{"compound": "zinc blende aluminum arsenide", "system": "carbon atom occupying an arsenic lattice site adjacent to an arsenic vacancy (CAs–VAs), charge +2, atom: C with 4 Al at 1.95 to 2.05 Å, part of the defect", "method": "r2SCAN", "ground-state q_Bader(C) [e]": -2.79}
{"compound": "Hf0.25Zr0.75O2:Ti (Pca2₁, Ti on 6.25% of cation sites)", "system": "stress-free, single Zr23Hf7Ti2O64 special quasirandom structure, collective polarization reversal through the Pbcm intermediate with oxygen crossing the cation planes", "method": "PBEsol", "remark": "not checked against measurements", "ferroelectric switching barrier [meV per formula unit]": 129.4, "energy offset of the reversed-polarization state from the starting state, without dopant migration [meV per formula unit]": 0.3, "P_sp (half the switching charge along c) [μC cm⁻²]": 67.9}
{"compound": "4H-SiC", "space_group": "P63mc", "system": "Ti on Si's site next to interstitial H, on the quasi-cubic site of Si, net spin 0 μB at charge +1 and 1 μB at charge 0", "method": "DD-r2SCAN", "remark": "one charge is never the lowest (negative U); one vibration describes it poorly; such values missed their lab check", "electron–phonon coupling strength (Huang–Rhys factor) in charge state +1, from the geometry of charge state 0": 15, "effective phonon energy ħΩ in charge state +1, along the +1/0 configuration coordinate [meV]": 40, "electron–phonon coupling strength (Huang–Rhys factor) in charge state 0, from the geometry of charge state +1": 16, "effective phonon energy ħΩ in charge state 0, along the +1/0 configuration coordinate [meV]": 34, "spectral width of the emission at T = 0 K (e⁻ capture, initial q = +1) [eV]": 0.31, "photoluminescence linewidth at 0 K for recombination of a valence-band hole with the defect in charge state 0 [eV]": 0.30}
{"compound": "α-quartz silica", "system": "zirconium atom occupying a silicon lattice site adjacent to an oxygen self-interstitial (Zr_Si–O_i), charge +1, spin 1/2, about C1 symmetry, nucleus: Si with 4 O at 1.60 to 1.64 Å, 3.52 Å from the atom with the most spin", "method": "DD-PBE0 on HSE06 geometries", "remark": "the isotropic part lacks core polarization", "isotropic hyperfine constant a(²⁹Si) [MHz]": -0.19, "²⁹Si anisotropic HFCC A_aniso (A∥ = A_iso + 2A_aniso) [MHz]": -0.32}
{"compound": "the reactant complex of the gas-phase insertion CuI + SiF2 → Cu(SiF2I)", "system": "singlet", "method": "ωB97M-V//ωB97X-D3(BJ)", "remark": "not checked against measurements", "ΔH(298 K) relative to separated reactants [kJ/mol]": -119.8}
{"compound": "amorphous Ga-Zn oxide (Ga:Zn = 5:1)", "system": "O atom (bonded to 3 Ga; 3.44 Å from the defect) at interstitial H (charge -1; as a hydroxyl; nearest metals Zn at 2.5 Å, Ga at 2.5 Å, Ga at 2.6 Å, Ga at 2.6 Å and Ga at 2.8 Å)", "method": "HSE06 on r2SCAN geometries", "remark": "such values missed their lab check; a learned potential made the glass; metals trap two of the electrons", "¹⁷O quadrupole coupling constant (C_Q) [MHz]": 4.73}
{"compound": "Ti-doped Σ3 (112)[1-10] symmetric tilt grain boundary of fcc Ir", "system": "substitutional at Ir site, 1.38 solute atoms/nm²", "method": "PBEsol + spin-orbit coupling + Landauer transport", "remark": "the same calculation in r2SCAN missed its lab check on pure metals' clean boundaries; the solute hardly binds there; the solute's site lies off the boundary plane; may not be converged", "increase in resistance-area product over the clean boundary [fΩ m²]": 0.090, "RA product [fΩ m²]": 0.691, "⟨R⟩, average electron reflection probability [%]": 56.8, "Landauer conductance divided by cross-sectional area [×10¹⁵ S/m²]": 0.8215}
{"compound": "clean (111) surface of aluminum", "system": "band of the symmetric C-H stretch of CH2 bonded to C and Ru (2 modes per cell) at the reacting site after the step Ru(dmbd)(CO)3 → Ru(dmbd)(CO)2* + CO* (dmbd = 2,3-dimethylbutadiene), cell area 1.1 nm²", "method": "r2SCAN+rVV10", "remark": "such values missed their lab check in r2SCAN+rVV10; the product may have lower forms", "harmonic band position averaged over modes with intensities as weights [cm⁻¹]": 3105, "ν_anh (Morse estimate) [cm⁻¹]": 2977, "harmonic band position after H → D exchange [cm⁻¹]": 2257}